First-principles data

AgInS2 (I-42d), on the lattice of AgGaS2
functional: r2SCAN meta-GGA
mean distance to the nearest neighbour: 2.405 Å
mean distance from the In site to its 4 nearest neighbours: 2.397 Å

NaBa3N (P6_3/mmc, No. 194), under +3% shear between [0001] and [1-100]
functional: PET-MAD-S 1.6 (machine-learned potential)
energy relative to the unstrained cell: 0.377 meV/atom
shear stress: 0.099 GPa

BaHfNi4Al6 (P6/mmm, No. 191), under biaxial strain of +2.4% in the (0001) plane
functional: DFT (PBEsol)
density of states within about 0.4 eV of the Fermi level: 0.638 states/eV per atom
energy relative to the unstrained cell: 9.872 meV/atom
mean in-plane stress, positive in tension: 3.596 GPa

LaTiO2S (P4/mmm)
functional: DFT (PBEsol)
lowest optical phonon at the zone centre (negative if imaginary): -124.9 cm⁻¹

H2PbFe2As2O10 (C2/m, No. 12), magnetic ordering: ferromagnetic
functional: r2SCAN meta-GGA
net magnetic moment: 0.6 μB per atom

Fe3Co2Ni (P-3m1, No. 164), using the Fe3Co2Pd cell parameters
functional: optB86b-vdW
net magnetic moment: 2.1 μB per atom

gallium antimonide, 2D sheet
functional: RPBE
remark: doubtful
work function: 4.8 eV

TiZr2NbSi4 (Pmmm, No. 47)
functional: DFT (PBEsol)
calculated band gap: 0.0 eV

Ti3AlN (Pm-3m, No. 221), pressurized to 1.5 GPa
functional: PET-MAD-S 1.6 (machine-learned potential)
lowest optical phonon at the zone centre (negative if imaginary): 223.5 cm⁻¹

Pd2Au (Immm, No. 71), under +4.5% shear between [100] and [010]
functional: PET-MAD-S 1.6 (machine-learned potential)
remark: without LO-TO splitting
highest zone-center phonon frequency: 176 cm⁻¹

rosiaite-type nickel antimonate
functional: WC
net magnetic moment: 0.2 μB per atom

HfZrO3Te (Pmm2, No. 25)
functional: DFT (PBEsol)
static dielectric constant: 32